At the DFT (r2SCAN) level, Sr10(AsO4)6S in P-3, no. 147 shows an electron effective mass of 0.47 m_e.

At the DFT (r2SCAN) level, TlNiPu2S4 in Cmcm, no. 63 shows a mean Bader charge (Tl) of 0.66 e, a mean Bader charge (Ni) of 0.46 e, a mean Bader charge (Pu) of 1.76 e and a mean Bader charge (S) of -1.16 e.